Within SevenNet-l3i5 (machine-learned potential), the (100) surface plane of Hf2Ni2Sn (P42/mnm, tetragonal) (thickness t = 10.5 Å) is found to have a surface energy of 1.31 J/m².